Simulation summary

According to PET-OMat-S (machine-learned potential), Lu4HfN4 (lutetium hafnium nitride) (#87) has a K0 of 146 GPa. According to LDA, the Hf-Co-Al compound HfCoAl (#189) has an electronic density of states near the Fermi level (within about 0.2 eV) of 0.717 states/eV per atom. At the r2SCAN level, the neutral point defect v_S (site 3 of 4) in TaTi2SnS8 (tantalum titanium tin sulfide) (#12) (24-atom supercell, elemental reference states) (remark: doubtful: it includes the strain energy of another functional's geometry) shows a ΔEf of 1.69 eV. According to BEEF-vdW, Ba2YbNbO6 (Fm-3m) (remark: 4f levels left out) has a calculated widest band gap in the vicinity of the Fermi level of 3.143 eV and a calculated highest occupied to lowest unoccupied eigenvalue gap of 3.143 eV. According to rev-vdW-DF2, the Ta-Rh-Co compound Ta3RhCo8 (#10) has an electronic density of states near the Fermi level (within about 0.4 eV) of 1.032 states/eV per atom. According to PBEsol, a (100) slab of NpFe2Si2 (neptunium iron silicide) (#139) (film 7.8 angstroms in thickness) (remark: doubtful) has an electronic density of states near the Fermi level (within about 0.2 eV) of 1.878 states/eV per atom and a spin polarisation of the electronic states near the Fermi level of 77.79 %. At the r2SCAN50 level, the neutral point defect v_O (1-fold site) in CaNi2P2O8 (#148) (simulation box of 52 atoms) shows a calculated widest band gap in the vicinity of the Fermi level of 8.128 eV, a calculated highest occupied to lowest unoccupied eigenvalue gap of 8.128 eV, a total spin magnetic moment of the cell of 0.000 μB and a maximum spin magnetic moment on a single atom of 1.846 μB. According to HSE06, the point defect P_O (4-fold site) in M-fergusonite lutetium orthoniobate (doped with 12.5% phosphorus) has a calculated widest band gap in the vicinity of the Fermi level of 1.391 eV, a calculated highest occupied to lowest unoccupied eigenvalue gap of 1.391 eV, a total spin magnetic moment of the cell of 1 μB and a maximum spin magnetic moment on a single atom of 0.459 μB. At the LDA level, the (11-20) surface of Sc4C2SSe (P-6m2) (5.2 Å film) shows an ionization potential of 4.35 eV. At the PBEsol level, the Nb-V-Sn compound Nb14VSn (#123) shows an electronic density of states near the Fermi level (within about 0.4 eV) of 1.143 states/eV per atom. According to LDA, the ordered MgS0.5Se0.5(010) surface (#59) (film 21.3 angstroms in thickness) has an ionization potential of 5.04 eV. At the HSE12 level, a (10-10) slab of Mn-Cu-In compound MnCu4In (#186) (film 8.4 angstroms in thickness) shows a magnetization M of 0.73 μB per atom. At the r2SCAN+D3(BJ) level, a (10-10) slab of CaZnO2 (calcium zinc oxide) (#152) (film 11.0 angstroms in thickness) shows a surface formation energy of 1.28 J/m2. At the PBEsol level, the neutral point defect La_Y (site 1 of 2) in La-Y-In compound La12Y3In (#123) (simulation box of 32 atoms) shows an electronic density of states near the Fermi level (within about 0.4 eV) of 1.425 states/eV per atom. At the LDA level, a (100) slab of Zr2TiN (zirconium titanium nitride) (#71) (film 4.9 angstroms in thickness) shows an E_vac − EF of 3.18 eV. According to WC, the zircon-type scandium orthoarsenate(110) surface (film 9.5 angstroms in thickness) (remark: doubtful: it includes the strain energy of another functional's geometry) has a surface formation energy of 0.82 J/m2. At the LDA level, the neutral point defect Ge_Ni (site 4 of 4) in Ni9Ge2As (#123) (simulation box of 48 atoms) shows an electronic density of states near the Fermi level (within about 0.4 eV) of 0.678 states/eV per atom. According to HSEsol, a (10-10) slab of Y-Zn-Sn compound Y4Zn3Sn (#166) (film 7.3 angstroms in thickness) has a calculated band gap of 0.00 eV. At the GAM level, Sc6Fe3Zn3B2C (#12) (remark: doubtful: it includes the strain energy of another functional's geometry) shows an enthalpy of mixing ΔH_mix from the P4/mmm end members Sc2FeZnC and Sc2FeZnB of -0.349 meV per atom. According to vdW-DF-C09, the neutral point defect P_Ga (site 7 of 8) in ordered GaP0.25As0.75 (#156) (48-atom supercell, elemental reference states) (remark: doubtful: it includes the strain energy of another functional's geometry) has a ΔEf of 2.48 eV. According to r2SCAN0, the point defect Fe_Ru in BaLaNiRuO6 (#82) (1 of 4 replaced) (remark: doubtful: the cell isn't fully relaxed) has a calculated widest band gap in the vicinity of the Fermi level of 2.658 eV, a calculated highest occupied to lowest unoccupied eigenvalue gap of 2.658 eV, a total spin magnetic moment of the cell of 20 μB and a maximum spin magnetic moment on a single atom of 3.192 μB. At the r2SCAN+D3(BJ) level, LiBi3O4At2 (Amm2) shows a hole effective mass (harmonic mean over directions) of 0.568 m₀. According to mBEEF, CrP (C2/c) has an electronic density of states near the Fermi level (within about 0.4 eV) of 0.748 states/eV per atom. According to LDA, a (0001) slab of Au-Ag-Sn compound Au3AgSn3 (#148) (film 11.5 angstroms in thickness) has an E_vac − EF of 4.52 eV. According to HSE06, the neutral point defect v_N (site 5 of 7) in Ga6AlN7 (gallium aluminum nitride) (#8) (simulation box of 28 atoms) has a calculated widest band gap in the vicinity of the Fermi level of 2.568 eV and a calculated highest occupied to lowest unoccupied eigenvalue gap of 0.000 eV. At the PET-OMat-S (machine-learned potential) level, the point defect In_Pd (site 2 of 3) in La2Pd4Al3Si (lanthanum palladium aluminum silicide) (#115) (1 of 16 replaced) shows a substitutional energy of 1.21 eV. At the HSE12 level, the point defect Bi_Sb in SrAuSbTe3 (#11) (1 of 4 replaced) shows a calculated widest band gap in the vicinity of the Fermi level of 1.141 eV and a calculated highest occupied to lowest unoccupied eigenvalue gap of 1.141 eV. According to SevenNet-0 (machine-learned potential), Hf2VC3 (hafnium vanadium carbide) (#139) has a heat of formation of -0.67 eV per atom. According to optB88-vdW, a (100) slab of CaIrNiP2 (calcium iridium nickel phosphide) (#119) (film 9.9 angstroms in thickness) has an electronic density of states near the Fermi level (within about 0.2 eV) of 0.547 states/eV per atom. At the PBEsol level, a (111) slab of Rh-Ni compound RhNi3 (#221) (film 8.2 angstroms in thickness) shows a surface formation energy of 2.22 J/m2. According to HSE06, the (010) surface of BaAg5Zn2 (Immm) (3.8 Å film) has a calculated band gap of 0.00 eV. According to PET-OMAD-S (machine-learned potential), the Pt-Pd compound PtPd5 (#187) (remark: without LO-TO splitting) has an ω_max(Γ) of 221 1/cm.